First-principles data

According to r2SCAN, a (101) slab of CdZn$_{2}$Te$_{3}$ (Cc, #9) has a surface energy γ of 0.30 J/m2.

According to r2SCAN, a (101) slab of Ba$_{3}$Nb$_{2}$S$_{7}$ (I4/mmm, #139) has a WF of 4.14 eV.